clean (100) surface of MgO, recoil ejection of Mg from the surface, kick along the outward normal to the Mg atom, which has 5 Mg-O bonds to the surface and lies 0.04 Å below the highest atom, 1.41 nm² cell at 0 K, one trajectory after a recoil of 12.64 eV; r2SCAN molecular dynamics; restoring force on Mg at 5.45 fs 3.04 eV/Å; restoring force on Mg at 11.26 fs 4.83 eV/Å; restoring force on Mg at 16.7 fs 5.47 eV/Å; restoring force on Mg at 24.54 fs 5.06 eV/Å; restoring force on Mg at 34.73 fs 2.51 eV/Å; restoring force on Mg at 45.5 fs 1.98 eV/Å